## monoclinic Tl2Hg3S4 [C2/c]
GGA-PBEsol results
lattice parameter a: 11.507 Å
b-axis lattice constant: 6.687 Å
unit-cell parameter c: 12.959 Å
beta: 114.79 °